DFT results

According to r2SCAN+rVV10, a surface Si atom (bonded to H and 2 Si, and to O of the adsorbate; 1.4 Å below the adsorbate-free surface's top heavy atom) beside reacted MeSO3H (split into CH4O2S (with no bond to the surface) and O (on Si)) on Si(100)-(2×1), with one OH and one H on each dimer, and every OH on the same side of the row (coverage 0.85 per nm²) (remark: other products may be lower) has an internuclear distance of the silicon-hydrogen bond of 1.48 angstrom, a minimum Si–Si bond length of 2.35 angstrom, a longest Si–Si bond of 2.36 angstrom and a Si(surface)-O(adsorbate) bond distance of 1.66 angstrom.